First-principles data

At the HSE06 level, TlCd5O(OH)6F5 (space group P1) shows a calculated band gap of 2.86 eV.